Simulation summary

RPBE//rev-vdW-DF2 gives the reaction Rh(C2H4)2(acac)* → Rh(CH3C(O)CHC(CH2)O)(C2H4)2* + H* on Rh(211) precovered with 7.9 O per nm² (1.78 nm² cell, acac: acetylacetonate) (remark: the surface itself rearranges; it binds differently on the clean surface) a difference in gas-referenced transition-state energy between the covered and clean surfaces (covered − clean) of 1.80 eV.
optB88-vdW//rev-vdW-DF2 gives the reaction Ir(C2H4)2(Cp)* → Ir(C2H4)2* + (Cp)* on Ir(111) precovered with 5.6 NH per nm² (slab area 1.61 × 10⁻¹⁴ cm² per cell) (remark: the same calculation in rev-vdW-DF2 missed its lab check on clean surfaces' barriers; counts from the reactant's rearranged layer; the search may have missed a lower arrangement of the layer; a lower path, on which other bonds change too, may exist; the clean surface's value is doubtful; the saddle is mainly another motion than the bond's breaking; it binds differently on the clean surface) a difference in gas-referenced transition-state energy between the covered and clean surfaces (covered − clean) of 1.14 eV.
r2SCAN+rVV10//rev-vdW-DF2 gives the reaction MoCp2Cl2* + O* → Mo(cyclo[CCHCHCHCH])CpCl2* + OH* on Mo(110) precovered with 9.1 O per nm² (slab area 1.75 × 10⁻¹⁴ cm² per cell) (remark: the same calculation in rev-vdW-DF2 missed its lab check on clean surfaces' barriers; the barrier may be far too high, as the path may not begin at the reactant's lowest pose; the clean surface's value is doubtful; the clean surface was searched harder than the layer; it binds differently on the clean surface; the clean surface's cell may differ in width) a difference in gas-referenced transition-state energy between the covered and clean surfaces (covered − clean) of 2.14 eV.
optB88-vdW//rev-vdW-DF2 gives the reaction Ru(Me-amd)2(CO)2* → Ru(CH3NC(CH3)NCH2)(Me-amd)(CO)2* + H* on Ru(0001) precovered with 1.3 Me-amd per nm² (1.59 nm² cell, Me-amd: N,N'-dimethylacetamidinate) (remark: the same calculation in rev-vdW-DF2 missed its lab check on clean surfaces' barriers; the search may have missed a lower arrangement of the layer; the clean surface was searched harder than the layer) a difference in gas-referenced transition-state energy between the covered and clean surfaces (covered − clean) of 0.24 eV.